Calculated properties

According to PBE+D3(BJ), a sheet of BiSbS3 (Cm) (1 layer) has an electron effective mass of 0.28 electron masses.

According to PBEsol, SnCa4Sr4Ge3 (Pm) has an electron effective mass of 0.21 electron masses.

According to rVV10, Cr3InO4Cl4 (Pmm2) (remark: doubtful) has an electron effective mass of 1.59 electron masses.

At the BLYP level, GaInAlB3N3P3 (P3) shows an electron effective mass of 0.27 electron masses.

According to PBE, Sr2HfTiO6 (I4/m) has an electron effective mass of 0.77 electron masses.

According to LDA+U, TiC2O6 (C222) has an electron effective mass of 2.09 electron masses.

At the PBEsol+D3(BJ) level, a 2D slab of Bi2SeS2 (Pm) (1 layer) shows an electron effective mass of 0.14 electron masses.

According to r2SCAN+D3(BJ)-ATM, NbTaLi2O6 (R-3) has an electron effective mass of 0.66 electron masses.

According to GLLB-SC, Cd3ZnTe2Se2 (Cmm2) has an electron effective mass of 0.10 electron masses.

According to PBE, NbTa3N4O4 (P1) (remark: doubtful) has an electron effective mass of 0.92 electron masses.

According to PBEsol, ZnCd2Te3 (Pm) has an electron effective mass of 0.06 electron masses.

According to PBE, Ga2AlIn2Y3N8 (Cm) has an electron effective mass of 0.19 electron masses.

According to r2SCAN+D3(BJ), a 2D slab of 3R-tungsten disulfide (R3m) (2 layers) has an electron effective mass of 0.30 electron masses.

According to PBEsol, Al2GaIn3P2As4 (P1) has an electron effective mass of 0.06 electron masses.

According to PBE+rVV10L, ScSbGe2Se5 (P3m1) (remark: doubtful) has an electron effective mass of 0.59 electron masses.

According to mBJ, TiHf2Si3C6 (Cm) (remark: doubtful) has an electron effective mass of 0.96 electron masses.

At the PBE level, Hf2AlRbS6 (P4/mmm) (remark: doubtful: the gap is so narrow that the bands may be inverted) shows an electron effective mass of 0.57 electron masses.

At the PBE+D3(BJ) level, a sheet of ZnCd3Se4 (I-42m) (5 layers) shows an electron effective mass of 0.14 electron masses.

According to PBEsol, GaInS2 (Pmn2_1) has an electron effective mass of 0.27 electron masses.

At the PBEsol level, KNa5Sb2O8 (P2) shows an electron effective mass of 0.38 electron masses.

At the PBEsol level, Nb2AlScO8 (C222) (remark: doubtful) shows an electron effective mass of 0.48 electron masses.

At the rev-vdW-DF2 level, MoWO6 (Pm) (remark: doubtful) shows an electron effective mass of 0.73 electron masses.

According to AM05, Pb2Li6NaKO8 (P1) has an electron effective mass of 0.44 electron masses.

According to MS2, a 2D slab of Cd2I3Cl (R-3m) (1 layer) has an electron effective mass of 0.47 electron masses.